{"compound": "polar orthorhombic (Pca21) Hf0.5Zr0.5O2 with Se on 3.12% of the anion sites", "system": "stress-free, one quasi-random Hf16Zr16O62Se2 cell", "method": "r2SCAN+rVV10", "ECN(Se)": 3.9, "average bond distance of Se to its bonded neighbors [Å]": 2.608}